Simulation summary

According to r2SCAN, a Ga atom (neighbours O at 1.84, 1.84, 1.86 and 1.89 Å; nearest metal Ga at 2.92 Å; 4.32 Å from the defect) at an O vacancy (charge +1; the missing O was bonded to 1 In and 2 Ga; nearest metals Ga at 1.8 Å, In at 2.0 Å, Ga at 2.5 Å, Ga at 3.4 Å and Ga at 3.5 Å) in non-crystalline In-Ga oxide of metal composition In:Ga = 1:5 (remark: a learned potential made the glass) has a l = 0 component of the spin population in the atom's PAW augmentation sphere of 0.006 electrons, an on-site p spin magnetisation within the PAW radius of 0.005 electrons and a local d spin magnetization in the PAW sphere of 0.000 electrons.
According to LAK on r2SCAN geometries, a Zn atom (bonded to 4 O at 1.96 to 2.04 Å) in a-InGaZnO4 at a low density of 5.53 g/cm³ (defect-free, quenched sample 4) (remark: such values missed their lab check; a learned potential made the glass) has an electric quadrupole interaction constant C_Q(⁶⁷Zn) of -11.1 MHz.
According to DLPNO-CCSD(T)/CBS//B3LYP-D4 plus ωB97M-V/SMD solvation with no outer waters, the 2-electron reduction of aqueous [SbCl2(OH)4]⁻ to [SbCl2(OH)2]⁻ with uptake of 2 H⁺ and loss of 2 H2O (remark: the same calculation in ωB97M-V/SMD missed its lab check; the method's mean absolute error on like measurements is 0.29 V) has a standard reduction potential on the SHE scale of 0.73 V.
According to rev-vdW-DF2, WI adsorbed on W(110) (remark: this method missed its lab check; a pose with a barely broken bond is lower; some starts fell apart, so it may be short-lived) has a reaction energy of formation from solid tungsten, gaseous HI and gaseous H2 of -0.70 eV.
According to r2SCAN+rVV10, HfO2:Eu (Pca2₁, 6.25% cation-site substitution, 1.56% of O sites vacant for charge balance) (stress-free, one quasi-random Hf30Eu2O63 cell) has a mean Z* of Eu of 4.06 e, a mean Z* of Hf of 5.17 e and a mean Z* of O of -2.59 e.
At the ωB97X-D3(BJ) level, gaseous PS2⁺ (singlet, rearranged, cation of: phosphorus disulfide) shows a ZPE correction of 0.105 eV.
At the HSE06-D3(BJ)//r2SCAN+rVV10 level, the reaction MoCl5 → MoCl4* + Cl* at a full inhibitor layer of bis(dimethylamino)dimethylsilane (bound by SiMe2(NMe2)2 + H* → SiC4H12N* + C2H7N; 1.8 per nm²), less one molecule per cell, on a-Al2O3 with an OH site density of 7.2 sites/nm² (1.11 nm² cell) (remark: not checked against measurements; its electronic state is in doubt; one patch of a glass that a learned potential made; the slab has a lower form) shows an energy of the transition state with respect to the separated reactants of -1.07 eV, an activation barrier relative to the adsorbed state of 0.72 eV and a shift of the transition-state energy by the inhibitor, inhibited less uninhibited surface, each at its best site of 0.89 eV.
According to RPBE//rev-vdW-DF2, the surface step RuCl2(CO)3* + Al* ⟶ RuCl(CO)3* + AlCl* on RuAl(100) terminated by Al (remark: this method puts whole depositions too far uphill) has an energy of reaction with all species adsorbed separately of -0.30 eV.
According to RPBE, N at the coincidence-lattice interface between Rh(111) and Si-terminated 3C-SiC(111) (one solute atom per 0.75 nm², matched at 4:3 surface cells, rotated by 30°, SiC strained by 0.7% and 0.7%) (remark: the same calculation in r2SCAN missed its lab check; an idealized interface, with no sites tried inside the SiC; the conductor would break within itself first) has a ΔW_sep per solute atom (Rice-Wang), solute on the Rh fracture surface, negative for embrittlement of -1.24 eV.
At the rev-vdW-DF2//r2SCAN+rVV10 level, the reaction ethanedithiol → C2H5S2* + H* (by S-H scission, on the surface's metal atoms; ethanedithiol = 1,2-ethanedithiol) on clean (100) surface of TiN (1.16 nm² cell) (remark: r2SCAN+rVV10 missed its lab check on barriers; a structure isn't fully relaxed; its electronic state is in doubt) shows an activation barrier relative to the adsorbed state of 0.63 eV.
According to HSE06 ΔSCF on r2SCAN geometries, an O atom (neighbours Ga at 1.88 Å (which has 4 O), Ga at 1.91 Å (4 O), In at 2.19 Å (5 O), In at 2.55 Å (6 O); 2.25 Å from the defect) at an O vacancy (charge +2; the missing O was bonded to 4 In and 1 Ga; nearest metals Ga at 2.2 Å, In at 2.2 Å, In at 2.4 Å, In at 2.5 Å and In at 2.6 Å) in amorphous In-Ga oxide (In:Ga = 3:1) (remark: not checked against measurements; a learned potential made the glass; includes a lasting rearrangement of the glass; without the cell's charged background, about 0.2 eV higher per unit of positive charge) has an O 1s BE shift vs. mean O BE of the defect-free film of 1.15 eV.
According to ωB97M-V//ωB97X-D3(BJ), gas-phase ligand exchange between NbF5 and Si2H6 to form NbHF4 and SiH3SiH2F has an Eckart tunnelling factor κ at 100 °C for the highest TS of 1.1, an Eckart tunnelling factor κ at 200 °C for the highest TS of 1, an Eckart tunnelling factor κ at 300 °C for the highest TS of 1 and an Eckart tunnelling factor κ at 400 °C for the highest TS of 1.
According to r2SCAN molecular dynamics, one impact of a neutral 5 eV H atom on NH2- and NH-containing a-Si3N4 in a rearranged atomic configuration (incident along the normal, on a line that passes 1.12 Å from N 4.2 Å below the top and 0.41 Å from Si 5.2 Å below the top, slab at 0 K, depths below the host's highest atom, negative above it) (remark: the total energy wasn't well conserved; one trajectory, not a mean; a learned potential made the glass) has a substrate kinetic energy Ek at 0.3 fs of 0.00 eV, a substrate kinetic energy Ek at 2.3 fs of 0.00 eV, a substrate kinetic energy Ek at 4.4 fs of 0.00 eV, a substrate kinetic energy Ek at 6.4 fs of 0.00 eV, a substrate kinetic energy Ek at 8.4 fs of 0.00 eV and a substrate kinetic energy Ek at 10.4 fs of 0.00 eV.
At the transition-state theory on optB88-vdW//r2SCAN+rVV10 level, the reaction Ru(tmm)(CO)3 → Ru(tmm)(CO)2* + CO* (Ru(tmm)(CO)3 = tricarbonyl(trimethylenemethane)ruthenium) at a full inhibitor layer of trimethylamine (bound by NMe3 → C3H8N* + ½ H2; 3.2 per nm²) on clean Ru(0001) surface (1.57 nm² cell, gas at 10 Pa) (remark: not checked against measurements; from a constrained structure, not a true saddle; other bonds change too; the inhibitors move aside, over an unknown barrier; the top may be a constrained point on the way into the layer; with estimated vibrations) shows a log10 of the forward rate constant from the adsorbed state (s⁻¹) at 250 °C of -0.7.
According to DD-PBE0 on HSE06 geometries, a complex of a hydrogen interstitial and substitutional carbon on the nitrogen site in sinoite (disilicon dinitride oxide) (charge -1, spin 1/2, about C1 symmetry, nucleus: Si with 1 O at 1.64 Å, 3 N at 1.74 to 1.84 Å and 1 H at 1.80 Å, 1.8 Å from the atom with the most spin) (remark: this charge is never the stable one; the isotropic part lacks core polarization) has a ²⁹Si Fermi contact term of -63.7 MHz and an axial component b of the ²⁹Si hyperfine tensor (A∥ = a + 2b) of -13.3 MHz.
At the optB88-vdW//rev-vdW-DF2 level, *MoF3 → *MoF2 + *F on Mo3Si(110) (Si-terminated) (remark: the same calculation in rev-vdW-DF2 missed its lab check; further bonds break past the saddle) shows an activation energy from the adsorbed reactant of 0.10 eV.